Calculated properties

dehydrated amorphous SiO2 with strained, exposed Si sites and 1.4 free OH/nm², Ga atom (in C2H6Ga; bonded to 2 C, and to O of the surface) of reacted GaMe3 (split into C2H6Ga (on O) and CH3 (on Si)), adsorbed at an areal density of 0.69/nm²; PBEsol ΔSCF on r²SCAN+rVV10 geometries (remark: its lab check passed, but had no case like this; one small patch, and a learned potential made the glass; the surface is metastable, as it has a lower form; its calibration, in a metal, may not carry over; other products may be lower); core-level Ga 2p3/2 binding energy (from the vacuum level of the adsorbate-free surface, calibrated to one measured line): 1123.50 eV
amorphous InGaZnO4 quenched at 3 K/ps, Zn atom (bonded to 4 O; 3.95 Å from the defect) at an O vacancy (charge 0; the missing O was bonded to 2 In, 1 Ga and 1 Zn; nearest metals Zn at 1.5 Å, In at 1.9 Å, Ga at 2.1 Å, In at 3.0 Å and Ga at 3.6 Å); HSE06 on r²SCAN geometries (remark: such values missed their lab check; a learned potential made the glass; includes a lasting rearrangement of the glass); quadrupole coupling C_Q of ⁶⁷Zn: -26.5 MHz
amorphous 10:1:1 indium-gallium-zinc oxide, In atom (neighbours O at 2.06, 2.12, 2.21, 2.24, 2.24 and 2.63 Å; nearest metal In at 3.23 Å; 2.68 Å from the defect) at interstitial H (charge +1; as a hydroxyl; nearest metals In at 2.7 Å, In at 2.7 Å, In at 2.8 Å, In at 2.8 Å and In at 2.9 Å); LAK ΔSCF on r²SCAN geometries (remark: not checked against measurements; a learned potential made the glass; without the cell's charged background, about 0.2 eV higher per unit of positive charge); core-level In 3d binding-energy shift (relative to its element's mean in the defect-free film): 0.40 eV
O at the Σ9 (221)[1-10] symmetric tilt grain boundary in fcc Ir, substituting on the most compressed Ir site, one solute atom per 0.89 nm²; r2SCAN (remark: this method missed its lab check; the solute relaxes over 1 Å off that site); segregation energy from a substitutional site in bulk Ir (negative if bound): -0.21 eV
Cu substituting for Sc at the Σ11 (113)[1-10] symmetric tilt grain boundary in L12 Al3Sc, one solute atom per 1.11 nm²; r2SCAN (remark: not checked against measurements); segregation energy from a substitutional site in bulk Al3Sc (negative if bound) (most stable site): -1.12 eV
the aqueous equilibrium [Co(H3SiO4)(H2O)5]⁺ ⇌ [Co(H3SiO4)(OH)(H2O)4] + H⁺, ligand, in any protonation state: silicate; ωB97M-V/SMD//B3LYP-D4 with 12 explicit outer waters (remark: this method missed its lab check; the method's mean absolute error on like measurements is 1.6 log units); pKa at 25 °C: 9.3; standard Gibbs energy of reaction at 25 °C: 52.8 kJ/mol
surface decomposition of CH2* to CH* + H* on the Si termination of NbSi2(10-12); RPBE//rev-vdW-DF2; activation barrier from the adsorbed reactant: 0.60 eV
dissociative ionization of gaseous ScOBr into ScO + Br⁺ + 2 e⁻ by electron impact; B2GP-PLYP-D3(BJ)//ωB97X-D3(BJ) (remark: not checked against measurements); thermochemical threshold energy at 0 K: 15.81 eV